Calculated properties

Crystal  Symmetry  Case  Theory  Result
Hf4AuGaN2  P-6m2  -  HISS+SOC  near-Fermi-level density of states (DOS, window half-width ≈ 0.2 eV) 0.267 states/eV per atom
HfBaAs<sub>2</sub>  R-3m, #166  -  PET-OMat-S (machine-learned potential)  ΔE<sub>f</sub> -1.0 eV per atom
AlAuPdMg<sub>2</sub>  C2/c, #15  -  GGA-PBEsol  bulk modulus B<sub>0</sub> 91 GPa
atokite (SnPd<sub>3</sub>)  -  +1.2% biaxial strain in the (001) plane  vdW-DF2  strain energy 1.731 meV atom⁻¹; ⟨σ<sub>∥</sub>⟩ (tension positive) 1.417 GPa
GaZnAsS  R3m, #160  +2.25% biaxial strain in the (0001) plane  r²SCAN  strain perpendicular to the (0001) plane -1.102 %
Mo<sub>2</sub>NbTa<sub>3</sub>  P4/mmm, #123  -  GGA-PBEsol  single-crystal elastic constant C33 328.1 GPa; single-crystal elastic constant C44 55.22 GPa; free-carrier plasma energy averaged over all directions 7.197 eV; ħω_p,ab 7.675 eV; unscreened plasma frequency along c 6.129 eV; directionally averaged resistivity–mean free path product 6.140 10⁻¹⁶ Ω m²
MgCoHf<sub>4</sub>  P4/mmm, #123  -  GGA-PBEsol  near-Fermi-level density of states (DOS, window half-width ≈ 0.4 eV) 0.745 states/eV per atom; spin polarisation of the electronic states near the Fermi level -4.27 %; maximum phonon frequency at Γ (simulation cell) 245.3 cm-1; largest atomic spin magnetic moment 0.409 Bohr magnetons
IrLa<sub>2</sub>Ba  R3m, #160  -  r²SCAN  volume 41 A^3/atom
Ti2TaW5  C2/m  -  SevenNet-l3i5 (machine-learned potential)  G<sub>Hill</sub> 53.38 GPa; isotropic Young's modulus in the Voigt–Reuss–Hill (VRH) scheme 148.0 GPa; maximum phonon frequency at Γ (simulation cell) 234.6 cm-1; TiW<sub>3</sub>–TiTa<sub>3</sub> mixing energy (Immm endmembers as reference) -31.64 meV atom⁻¹; Poisson's ratio (Voigt–Reuss–Hill average) 0.386; aggregate compressional wave velocity V<sub>P</sub> 4.348 km/s
InBSb<sub>2</sub>  P-4m2, #115  +1.6% uniaxial strain along [001], other dimensions held  GGA-PBEsol  basal-plane ρλ 80.33 10⁻¹⁶ Ω m²; c-axis resistivity–mean free path product 95.94 10⁻¹⁶ Ω m²; strain energy 2.148 meV atom⁻¹; uniaxial stress (tension positive) 1.655 GPa
LiScNiSn  F-43m  -  GGA-PBEsol  volume 15 A^3/atom
La<sub>5</sub>Te  P4/mmm, #123  on the lattice of Y5Te  r²SCAN  c-axis resistivity–mean free path product 19.68 10⁻¹⁶ Ω m²
AuBS<sub>2</sub>  I-42d, #122  -  rev-vdW-DF2  direction-averaged hole mass m<sub>h</sub> (harmonic mean) 0.646 m_0
α-WC  -  +3% biaxial strain in the (11-20) plane, other dimensions held  GGA-PBEsol  near-Fermi-level density of states (DOS, window half-width ≈ 0.2 eV) 0.142 states/eV per atom; strain energy 56.13 meV atom⁻¹; ⟨σ<sub>∥</sub>⟩ (tension positive) 27.28 GPa
Sc<sub>6</sub>P<sub>3</sub>TeSe<sub>2</sub>  C2/m, #12  on the lattice of Sc6As3TeSe2  SevenNet-0 (machine-learned potential)  lowest Γ-point phonon frequency excluding acoustic modes (imaginary reported as negative) 88.78 cm-1
ZnZr<sub>3</sub>  Pm-3m, #221  -  GGA-PBEsol  ΔE<sub>f</sub> -0.2 eV per atom